At the GGA-PBEsol level, monoclinic BaSrP4O12 (space group P2/m, #10) (+0.75% shear strain between [100] and [010]) shows a total energy per atom referenced to zero strain of 0.142 meV per atom and a shearing stress of 0.915 GPa.
According to GGA-PBEsol, B2 NiAl (space group Pm$\bar{3}$m) (+3.6% uniaxial strain along [001]) has a density of 6.017 g cm⁻³, a ⟨d$_{NN}$⟩ of 2.487 Å, a shortest Al–neighbor distance in the first coordination shell of 2.487 Å, a longest Al bond length in the first coordination shell of 2.487 Å and an avg. transverse strain ε$_{T}$ of -1.322 %. When unstrained NiAl (Pm-3m) is measured, the density is 5.86 g/cm³.
At the GGA-PBE level, Pd$_{2}$Ni$_{3}$ (space group C2/m) (no spin) (remark: doubtful) shows an a of 8.806 Å.
According to MACE-MPA-0+D3(BJ) (machine-learned potential), SrPbZr2O6 (space group Pmm2) (-2.4% uniaxial strain along [010]) has a mean atomic volume of 14.7 A^3/atom.
At the GGA-PBEsol level, CsKCl$_{2}$ (space group R$\bar{3}$m) (+0.5% biaxial strain in the (0001) plane) shows a total energy per atom referenced to zero strain of 0.059 meV per atom and an avg. in-plane stress (+ = tension) of 0.101 GPa.
At the PET-OMat-S (machine-learned potential) level, ZrNbH$_{4}$ (space group R$\bar{3}$m) shows an elastic stiffness c44 of 31.61 GPa.
According to LDA, ScGa$_{3}$O$_{6}$ (space group R3) has a calculated energy band gap of 2.86 eV.
According to PBE+D3(BJ), K$_{2}$SrH$_{2}$Br$_{2}$ (space group P4/mmm) (at 4 GPa) has a lowest zone-centre optic mode frequency (negative when imaginary) of -349.8 cm-1.